Calculated properties

* B11 TiAg (space group P4/nmm), Bi substituting for Ti, 1 in 16: r2SCAN+SOC D(E) averaged from about 0.4 eV below to about 0.4 eV above E_F 0.573 states/eV per atom
* Ir2Zn2Ga (space group P4/mbm): HSE06 D(E) averaged from about 0.4 eV below to about 0.4 eV above E_F 0.198 states/eV per atom
* Co2Ni5Pd7 (space group P3m1), gold-for-nickel substitution (site 5 of 5), 20% Au: WC D(E) averaged from about 0.4 eV below to about 0.4 eV above E_F 1.394 states/eV per atom, electron spin polarization in an energy window around E_F -61.92 %, M_tot per cell 8.774 μ_B, maximum local spin moment 1.998 μ_B
* AuBiIn4Ni6 (space group P-6m2), cadmium-for-indium substitution (site 2 of 3), 1 in 12: r2SCAN+SOC D(E) averaged from about 0.4 eV below to about 0.4 eV above E_F 0.554 states/eV per atom
* Ti3WO8 (space group P2): r2SCAN D(E) averaged from about 0.4 eV below to about 0.4 eV above E_F 0.411 states/eV per atom, electron spin polarization in an energy window around E_F 70.07 %, maximum local spin moment 0.970 μ_B, enthalpy of mixing ΔH_mix from the Pbcn end members WO2 and TiO2 43.05 meV/atom
* Nb2Ru3Y (space group P4/mmm), neutral ruthenium-on-niobium antisite defect, 24-atom cell: r2SCAN D(E) averaged from about 0.4 eV below to about 0.4 eV above E_F 0.801 states/eV per atom
* Si2CGe (space group C2): PBEsol D(E) averaged from about 0.4 eV below to about 0.4 eV above E_F 0.098 states/eV per atom
* As2SSe3Sn6 (space group P-1), neutral selenium monovacancy (site 2 of 2), 36-atom cell: WC D(E) averaged from about 0.4 eV below to about 0.4 eV above E_F 0.337 states/eV per atom